{"compound": "polar o-phase (Pca21) HfO2 (111) film with 5 layers of metal ions and vacuum on both sides", "system": "polar axis c, with 3 HCl taken up on each face per 45 Å² cell", "method": "r2SCAN+rVV10", "remark": "not checked against measurements; includes the effect of the field from its faces' net charge", "excess energy per surface area (mean of both faces, relative to the crystal and free HCl at 0 K) [J/m²]": 0.119}
{"compound": "polar o-phase (Pca21) Hf0.5Zr0.5O2 (111) film with 10 layers of metal ions and vacuum on both sides", "system": "polar axis c, Hf and Zr in alternate planes, bare", "method": "one-shot HSE06 on r2SCAN+rVV10 orbitals and geometries", "remark": "not checked against measurements; includes the effect of the field from its faces' net charge", "excess energy per surface area (mean of both faces, relative to the crystal) [J/m²]": 1.427, "energy relative to the bulk monoclinic (P21/c) phase [meV per cation]": 268.3}